BaIn4F12 (space group Im-3m) | r²SCAN | permittivity at 633 nm (ε1) -0.64 | permittivity at 633 nm (ε2) 0.15
In3Te4 (space group R-3m, rhombohedral) | r2SCAN+rVV10 | permittivity at 633 nm (ε1) 9.9 | permittivity at 633 nm (ε2) 14
Ca2YAl (space group P4mm) | r²SCAN | permittivity at 633 nm (ε1) -9.2 | permittivity at 633 nm (ε2) 12
Au3Ge4PtSr2 (space group P-4m2, tetragonal) | r²SCAN | permittivity at 633 nm (ε1) -5.2 | permittivity at 633 nm (ε2) 12